Computed values

| formula | symmetry | method | calculated Eg [eV] |
|---|---|---|---|
| NaHg2InS4 | I-42m | HSE06 | 1.57 |